[B3LYP-D4/C-PCM] Si–N bond cleavage in Si(CH2SiH3)(OH)2-NHSiH3 (SiCN cluster model) by OH⁻ and N(CH3)4⁺ in aqueous solution, 3 extra explicit H2O, [preassociated etchant] = 1 M, associative mechanism (remark: this method missed its lab check; ωB97M-V's Si-N barriers are far below those from measured etch rates): Gibbs energy rise at 25 °C (between the two points that set ωB97M-V's barrier) = 86.9 kJ/mol
[ωB97M-V//r2SCAN+rVV10] hydroxylated wurtzite ZnO(0001) (5.6 bridging OH nm⁻²), reaction O-SnBr3* + H2O → O-SnBr2(OH)* + HBr (co-reactant's ligand exchange; following O-H* + SnBr4 → O-SnBr3* + HBr; the grafted Sn is bonded to one O and one OH of the surface), 1.08 nm² supercell (remark: not checked against measurements; other bonds change too; the polar slab has an unscreened field; the reference surface relaxed to a lower form): reaction energy (from the separated reactants to the separated products) = 0.60 eV
[binary-encounter-Bethe (BEB) theory on G0W0 levels//ωB97X-D3(BJ)] gaseous Ga(hfac), name: (hexafluoroacetylacetonato)gallium (remark: not checked against measurements): electron-impact ionization rate coefficient (Maxwellian electrons, kT = 2 eV) = 2.8e-16 m³/s, electron-impact ionization rate coefficient (Maxwellian electrons, kT = 3 eV) = 2.4e-15 m³/s, electron-impact ionization rate coefficient (Maxwellian electrons, kT = 5 eV) = 1.7e-14 m³/s, electron-impact ionization rate coefficient (Maxwellian electrons, kT = 10 eV) = 1.1e-13 m³/s
[ωB97M-V//ωB97X-D3(BJ)] gas-phase ion-pair formation e⁻ + Hf(OMe)4(NMe3) → Hf(OMe)3(NMe3)⁺ + OCH3⁻ + e⁻ (remark: not checked against measurements): thermochemical threshold energy at 0 K = 7.53 eV
[HISS] V_N near the SiO2/Al0.25Ga0.75N interface on the polar faces of Al0.25Ga0.75N, 5.9 Å into the Al0.25Ga0.75N from interface 2, the N face, (000-1), of Al0.25Ga0.75N against SiO2, total charge +2, reaction: H in the N vacancy → the vacancy + H on a nearby anion (remark: one path at one site in one model; not checked against measurements): forward barrier = 2.66 eV
[HSE06] tetragonal ZrSiO4 (space group I41/amd), F(O)–V(Zr) center, charge 0, spin 1/2, about C1 symmetry, nucleus: Zr with 8 O at 2.13 to 2.28 Å, 4.16 Å from the atom with the most spin (remark: this charge is never the stable one; the isotropic part is numerically unsure by about 3 MHz; the isotropic part lacks core polarization): principal ⁹¹Zr hyperfine value (smallest in size) = 0.59 MHz, principal ⁹¹Zr hyperfine value (middle in size) = 0.88 MHz, principal ⁹¹Zr hyperfine value (largest in size) = 1.15 MHz
[LDA] monoclinic (P21/c) ZrO2 with Ca on 3.12% of the cation sites and W on 3.12% of the cation sites, stress-free, one quasi-random Zr30CaWO64 cell (remark: not checked against measurements): mean optical permittivity = 5.35
[HSE06] Ga dangling bond (backed by two As and one O) with Si in place of the Ga near the interface of Al2O3 on Ga-terminated GaAs(001), d = 0.7 Å into GaAs, measured from interface 1 (Al2O3 on the upper, cation-terminated (001) face of GaAs) (remark: one site in one model): net spin moment (charge state 0) = 0.00 μB, length of the Si atom's shortest bond, to O (charge state 0) = 1.765 Å, intrinsic atomic orbital (IAO) charge of the Si atom (charge state 0) = 0.42 e
[r²SCAN] Si, N(Si)–Se(Si) center, total magnetization (μB): 0 for q = +1, 1 for q = 0 (remark: depends on the cell's size; such barriers missed their lab check, and real ones can be far lower): classical capture barrier from the configuration-coordinate curves (electron capture at charge +1) = 0.05 eV, Marcus capture barrier (electron capture at charge +1) = 0.04 eV
[RPBE on r2SCAN geometries] MoSi2 (space group I4/mmm), Ir migration by the vacancy mechanism, starting from Ir on Si's site and a vacancy of Si, whose lowest pair has Ir moved to Mo's site, rich limits set by the pure elements or spontaneous vacancies, ignoring other compounds (remark: the same calculation in r2SCAN missed its lab check; may not be converged with the cell's size; an upper bound; diffusion in real samples may be far faster): activation energy of diffusion with equilibrium vacancies (Mo-rich) = 1.53 eV, activation energy of diffusion with equilibrium vacancies (Si-rich) = 2.22 eV
[HSE06 on r2SCAN geometries] In-Zn-O in the amorphous phase (In:Zn at. ratio 1:1), O atom (bonded to 1 In and 2 Zn; 2.91 Å from the defect) at interstitial H (charge +1; as a hydroxyl; nearest metals In at 2.6 Å, In at 2.7 Å, In at 2.8 Å, Zn at 3.0 Å and In at 3.1 Å) (remark: such values missed their lab check; a learned potential made the glass): quadrupole coupling C_Q of ¹⁷O = 4.65 MHz
[r²SCAN] In at the Σ11 (113)[1-10] symmetric tilt grain boundary in bcc Mo, one solute atom per 0.99 nm² (remark: only its sign was checked against measurements): Rice-Wang change in the work of separation per solute atom (negative if embrittling) (solute at its most stable site on either fracture surface) = -1.09 eV, change in the work of separation per area (solute at its most stable site on either fracture surface) = -0.18 J/m²
[HSE06] polar orthorhombic HfO2 (space group Pca21), La(Hf)–Ta(Hf) center, charge -1, spin 1/2, about C1 symmetry, nucleus: Hf with 7 O at 2.04 to 2.23 Å, 3.5 Å from the atom with the most spin (remark: hardly checked against measurements for such a metal; the electron may be partly the host's own; the isotropic part lacks core polarization): principal ¹⁷⁷Hf hyperfine value (smallest in size) = 14.1 MHz, principal ¹⁷⁷Hf hyperfine value (middle in size) = 15.0 MHz, principal ¹⁷⁷Hf hyperfine value (largest in size) = 15.9 MHz
[r2SCAN+rVV10] OH-terminated α-cristobalite SiO2(101) with 4.9 OH nm⁻² as single silanols, reaction O-WF5* + HCOOH → O-WF4(O2CH)* + HF (co-reactant's ligand exchange; following O-H* + WF6 → O-WF5* + HF; the grafted W is bonded to one O of the surface), cell area 1.63 nm² (remark: not checked against measurements): adsorption energy before reaction (negative if bound) = -0.85 eV, reaction energy (from the separated reactants to the separated products) = 0.40 eV, reaction energy (from the separated reactants to the separated products, at the best site found) = 0.32 eV, reaction energy (from the separated reactants to the adsorbed products, before desorption) = -0.18 eV, desorption energy of the gaseous product = 0.58 eV
[PBEsol on r2SCAN geometries] hexagonal TaN (space group P-6m2), vacancy-assisted iron migration, substitutional on the Ta site, paired with V_Ta (remark: not checked against measurements): solute-vacancy binding energy (positive if they attract) = 0.27 eV
[r²SCAN] ordered Hf0.5Zr0.5O2 (space group Pc), H(i)–H(i) center, polar orthorhombic phase, Hf and Zr in alternate (001) planes, charge -2, C1 symmetry, local vibrational mode: the 2nd highest of 6: isotope shift of the harmonic wavenumber (D in place of H at both of the defect's H) = -451.5 cm-1, harmonic H/D wavenumber ratio (D in place of H at both of the defect's H) = 1.402
[r²SCAN] an O vacancy with added 2 H near the interface of Si4O5N2 on Si(001), 0.6 Å into the amorphous Si4O5N2 from interface 1 (remark: one site in one model; this method missed its lab check): Si-H bond length (charge state 0) = 1.463 Å, harmonic Si-H stretch wavenumber (charge state 0) = 2344 cm-1, anharmonic Si-H stretch wavenumber (charge state 0) = 2282 cm-1, harmonic Si-D stretch wavenumber (charge state 0) = 1687 cm-1, anharmonic Si-D stretch wavenumber (charge state 0) = 1654 cm-1
[harmonic transition-state theory on r2SCAN+rVV10//rev-vdW-DF2] reaction Ru(CO)4* → Ru(CO)3* + CO* on Ru/Si-terminated CsCl-type RuSi(110) precovered with 16.5 Ru per nm², supercell area of 0.97 nm² (remark: the same calculation in rev-vdW-DF2 missed its lab check on clean surfaces' barriers; the program warned about an electronic state; may be too fast, as any rise to the separated fragments isn't counted): log10 of the reaction probability per collision from the gas (300 °C) = 0.0
[rev-vdW-DF2] gaseous PbZn(hfac)4, from the crystal with space group P21/c, Z = 8 per primitive cell, ordered model of the disordered structure: dipole moment = 2.04 D, mean Pb-O bond length = 2.378 Å, mean Zn-O bond length = 2.043 Å
[optB88-vdW//rev-vdW-DF2] reaction Al(C2H5)(Cp)* → Al(C2H5)* + (Cp)* on Al/Cu-terminated η2-CuAl(001) (axes b < c < a) (remark: this method puts whole depositions too far uphill): reaction energy (each species adsorbed separately) = -0.38 eV
[RPBE//rev-vdW-DF2] conversion of adsorbed Hf(NH2)Br3 to adsorbed Hf(HBr)(NH)Br2 on the Hf/N-terminated HfN(100) surface (remark: the top lies below the separated reactants or products): activation barrier from the adsorbed reactant = 2.77 eV
[r²SCAN] cubic Cu (space group Fm-3m), Co-H pair (Co on Cu's site and interstitial H), cell with 108 lattice sites, defect–defect distance 3.99 Å, 1 bridging host atom, H 6-fold coordinated to Cu (remark: not checked against measurements; a lower filling of the d orbitals may be missing): binding energy (positive if they attract) = 0.007 eV
[r2SCAN+rVV10 on rescaled rev-vdW-DF2 geometries] one Zr atom filling a single Ru vacancy 2.1 Å beneath the Al/Ru-terminated (110) facet of RuAl (remark: the same calculation in rev-vdW-DF2 missed its lab check on pure metals; the slab may have a lower magnetic state): substitution energy (Zr taken from solid Zr, Ru returned to solid Ru) = -0.56 eV, segregation energy (from the like site 4.2 Å deep, negative if this site is favored) = -0.89 eV
[transition-state theory on RPBE//r2SCAN+rVV10] β-Si3N4(0001) functionalized with 6.0 NH2 and 6.0 NH per square nanometer, reaction Si-N-H* + TaCl5 → Si-N-TaCl4* + HCl (next cycle's ligand exchange; following N-H* + SiCl4 → N-SiCl3* + HCl and then N-SiCl3* + NH3 → N-SiCl2(NH2)* + HCl and then N-SiCl2(NH2)* + NH3 → N-SiCl(NH2)2* + HCl and then N-SiCl(NH2)2* + NH3 → N-Si(NH2)3* + HCl; the grafted Si is bonded to one NH of the surface), cell area 1.50 nm² (remark: r2SCAN+rVV10 missed its lab check on barriers; a higher saddle may lie on the way): log10 of the rate of crossing the barrier in s⁻¹ (from the gas at 1 Torr, per free site, 400 °C) = -6.2, log10 of the rate constant of crossing the barrier in s⁻¹ (from the adsorbed state, 100 °C) = -4.1, log10 of the rate constant of crossing the barrier in s⁻¹ (from the adsorbed state, 200 °C) = -0.7, log10 of the rate constant of crossing the barrier in s⁻¹ (from the adsorbed state, 300 °C) = 1.6, log10 of the rate constant of crossing the barrier in s⁻¹ (from the adsorbed state, 400 °C) = 3.2
[r²SCAN] amorphous multicomponent oxide with In, Ga and Zn cations in a mole ratio of 3:1:1, O atom (bonded to 2 In and 2 Zn; 3.15 Å from the defect) at interstitial H (charge -1; as H on metal; nearest metals In at 1.8 Å, In at 2.0 Å, Ga at 3.2 Å, Zn at 3.3 Å and Ga at 3.5 Å) (remark: such values missed their lab check; a learned potential made the glass; usually not the lowest form at this charge): quadrupole coupling C_Q of ¹⁷O = 2.73 MHz, field-gradient asymmetry η = 0.63
[transition-state theory with Eckart tunneling on ωB97M-V//ωB97X-D3(BJ)] IrH(CO)3 + CH3CH2I → IrH(C2H5)I(CO)3 (gas phase, oxidative addition) (remark: this method missed its lab check on rates; may be far slower at low pressure; backside and radical paths weren't searched): log10 of the reaction probability per collision (100 °C, high-pressure limit) = -21.4, log10 of the reaction probability per collision (200 °C, high-pressure limit) = -18.1, log10 of the reaction probability per collision (300 °C, high-pressure limit) = -16.0, log10 of the reaction probability per collision (400 °C, high-pressure limit) = -14.5
[DD-r2SCAN] c-BN, Fe(B), spin magnetic moments of 4 and 5 μB in charge states +1 and 0, respectively, metastable in charge state +1 (remark: a lower electronic state was found; from an extrapolated curve; such barriers missed their lab check, and real ones can be far lower): classical capture barrier from the configuration-coordinate curves (hole capture at charge 0) = 0.06 eV
[r2SCAN+rVV10] AlN(10-10) with NH2 and H coadsorbed one per site on all first-layer Al and N atoms respectively, band of the rock of NH2 bonded to Al (the lower in wavenumber of 2 such; 2 modes per cell) at the reacting site after the step N-H* + HfCl4 → N-HfCl3* + HCl, 0.9 nm² surface cell (remark: noisy force constants; the product may have lower forms; less sure, as it couples to atoms that were held): share of the named motion in the band = 61 %
[r2SCAN-D4//ωB97X-D3(BJ)] product complex of the gas-phase ligand exchange Rh(hfac)(CO)2 + BH3 → RhH(CO)2 + BH2OC(CF3)(CHC(CF3)(O)), singlet; hfac: hexafluoroacetylacetonate (remark: not checked against measurements): enthalpy at 298 K relative to the separated reactants = -86.3 kJ/mol
[ωB97M-V/SMD//B3LYP-D4] aqueous cleavage of the Ti-N bond of Ti(OOH)(OH)2-NHTi(OH)3 (a cluster model of titanium nitride in peroxide) by water, hydrolytic cleavage in neat water with 3 additional explicit waters (remark: this method missed its lab check; the metal has fewer neighbors than in many solids, so may react far more easily than its film; the metal may hold too few waters; ωB97M-V's barriers on metals are below measured ones; forms with a further bridge, which can be much lower, were left out): gas-phase electronic part of the Gibbs energy barrier at 25 °C = 21.4 kJ/mol, continuum solvation part of the Gibbs energy barrier at 25 °C = 14.1 kJ/mol, zero-point part of the Gibbs energy barrier at 25 °C = -9.7 kJ/mol, thermal enthalpy part of the Gibbs energy barrier at 25 °C = -1.1 kJ/mol, entropic (-TΔS) part of the Gibbs energy barrier at 25 °C = 1.7 kJ/mol
[HSE06 at r2SCAN's lattice] rutile SnO2 (space group P42/mnm), Al on Sn's site next to N on O's site, charge +4, C1 symmetry, local vibrational mode: the 2nd highest of 6 found about its light atoms, an asymmetric O-N-O stretch (remark: its lab check passed, but had no case like this; the defect has a further local mode, which wasn't calculated): harmonic wavenumber = 1276 cm-1
[HSE06] rock-salt PbSe, Cl(i) (remark: a lower state may be missing; the guest may have taken a host atom's site; this method missed its lab check): highest stable charge = 1 e